Simulation summary

La2GeP in Cmcm, orthorhombic was studied in r²SCAN+rVV10, where its distance between nearest germanium atoms equals 2.71 Å and its minimum lanthanum–phosphorus bond distance d_min equals 2.88 Å.